First-principles data

## MgCo2V2O8 [C2/m]
PBE+U results
maximum local spin moment: 2.710 μ_B

## cubic EuBaHfTiO6 [F-43m]
DFT (r2SCAN) results
maximum local spin moment: 6.511 μ_B

## rock-salt NiO
LAK results
remark: not the ground state
maximum local spin moment: 1.716 μ_B
experimental value: ordered moment 1.9 μB (for Ni)

## monoclinic manganese zinc vanadium fluoride MnZn2VF10 [P21/c]
PBE+U results
maximum local spin moment: 3.850 μ_B